Ag-Pb compound Ag3Pb in Fm-3m by SevenNet-l3i5 (machine-learned potential) (remark: doubtful: the cell and its end members may not have kept one structure) => mixing energy relative to Pb and Ag in the Im-3m structure 53.52 meV atom⁻¹